Computed values

MACE-MPA-0 (machine-learned potential) predicts that tin strontium hafnium oxide (SnSrHf$_2$O$_6$) (P4/mmm, #123) has a Voigt–Reuss–Hill shear modulus of 74.96 GPa, a Hill-averaged Young's modulus of 195.6 GPa, a single-crystal elastic constant C11 of 324.3 GPa, a single-crystal elastic constant C12 of 89.64 GPa, a single-crystal elastic constant C13 of 87.66 GPa and a single-crystal elastic constant C33 of 325.4 GPa.
SevenNet-0 (machine-learned potential) gives MoSiO4 (Cmmm) a Voigt–Reuss–Hill shear modulus of 81.05 GPa, a Hill-averaged Young's modulus of 218.0 GPa, an ω$_{max}$(Γ) of the simulation cell of 834.8 cm-1, a polycrystalline Poisson's ratio ν (Hill average) of 0.345, a longitudinal sound velocity v$_l$ (polycrystalline) of 8.029 km/s and a S-wave velocity of the polycrystalline material of 3.909 km/s.
GFN1-xTB (tight binding) predicts that PbSi5N8 (Pm) has a Voigt–Reuss–Hill shear modulus of 62.61 GPa, a Hill-averaged Young's modulus of 164.2 GPa, a polycrystalline Poisson's ratio ν (Hill average) of 0.311, a longitudinal sound velocity v$_l$ (polycrystalline) of 7.190 km/s and a S-wave velocity of the polycrystalline material of 3.765 km/s.
PET-OMat-S (machine-learned potential) predicts that thorium vanadium hydride (ThV$_2$H$_2$) (P6/mmm, #191) has a Voigt–Reuss–Hill shear modulus of 48.17 GPa, a Hill-averaged Young's modulus of 123.9 GPa, a single-crystal elastic constant C11 of 126.7 GPa, a single-crystal elastic constant C12 of 82.26 GPa, a single-crystal elastic constant C13 of 52.78 GPa and a single-crystal elastic constant C33 of 259.7 GPa.